DFT results

* (110) fcc tin surface, 3.4 Å film: DFT (r2SCAN) surface formation energy 0.41 J/m2 [observed: Sn (I41/amd): mean surface energy = 0.68 J/m² (solid at melting point)]
* MgCd3O4 (Amm2), (010) surface, 8.7 Å film: DFT-PBEsol surface formation energy 2.04 J/m2
* (001) ordered Ge₀.₅Si₀.₅O₂ surface (C2), 12.7 Å film: rigid-ion Morse (force field) (remark: doubtful) surface formation energy 1.75 J/m2
* α-Al2O3 (R-3c), (0001) surface, 6.6 Å film: DFT-PBE surface formation energy 1.46 J/m2 [observed: Al2O3 (R-3c): mean surface energy = 1 J/m² (from equilibrium with liquid nickel, sessile drop)]
* (001) FeNi₂ surface (P2/m), 18.1 Å film: EAM (force field) surface formation energy 1.72 J/m2
* TaVWSi6 (I4mm), (110) surface, 4.5 Å film: BLYP (remark: doubtful: it includes the strain energy of another functional's geometry) surface formation energy 1.42 J/m2
* (110) RuFe₂Ni surface (P4/mmm), 8.4 Å film: PW91 (remark: doubtful: it includes the strain energy of another functional's geometry) surface formation energy 1.86 J/m2
* Li2BaSi (Pmmn), (100) surface, 9.3 Å film: DFT-PBE surface formation energy 0.60 J/m2
* PdAuSn2 (P-3m1), (11-20) surface, 4.2 Å film: PET-MAD-S 1.6 (machine-learned potential) surface formation energy 0.70 J/m2
* wurtzite AlN (P63mc), (11-20) surface, 6.3 Å film: DFT-PBE surface formation energy 2.19 J/m2
* (111) L12 PdNi₃ surface, 6.3 Å film: CHGNet 0.3.0 (machine-learned potential) surface formation energy 1.44 J/m2
* (112̄0) Ta₂CAl surface (R3̄m), 4.6 Å film: PET-OMat-S (machine-learned potential) surface formation energy 2.46 J/m2
* VNbCN (P3m1), (11-20) surface, 8.7 Å film: PET-OMat-S (machine-learned potential) surface formation energy 2.54 J/m2
* (100) TiAg surface (P4/nmm), 4.3 Å film: DFT-PBE (remark: doubtful: it includes the strain energy of another functional's geometry) surface formation energy 1.60 J/m2
* (100) ordered In₀.₈Ga₀.₂P surface (Imm2), 6.1 Å film: DFT-PBEsol surface formation energy 0.76 J/m2
* InGaBi2 (P-4m2), (001) surface, 19.2 Å film: WC (remark: doubtful: it includes the strain energy of another functional's geometry) surface formation energy 0.33 J/m2